With DFT (r2SCAN), we obtain for a Se dopant on an O site in alpha-Al2O3 (net spin 0 μB at charge +4 and 1 μB at charge +3) (remark: it has rearranged away from the named sites; one charge is never the lowest (negative U); an unsure charge correction; such barriers missed their lab check, and real ones can be far lower) a Marcus capture barrier (electron capture at charge +4) of 1.03 eV, a classical capture barrier from the configuration-coordinate curves (hole capture at charge +3) of 0.02 eV and a Marcus capture barrier (hole capture at charge +3) of 0.01 eV.

Calculations on a surface O atom (bonded to H and Hf, and to Ga of the adsorbate; donating an H bond to O; 1.3 Å below the adsorbate-free surface's top heavy atom) beside intact adsorbed GaMe3 on OH-terminated amorphous HfO2 (6.7 OH nm⁻²) (coverage 0.84 per nm²) with r2SCAN+rVV10 (remark: one small patch, and a learned potential made the glass) yield a bond length O-H of 0.98 Å, a bond length O-Hf of 2.05 Å, a bond length O-Ga (to the adsorbate) of 2.05 Å and a hydrogen-bond length from H to its acceptor (donated to O) of 1.83 Å.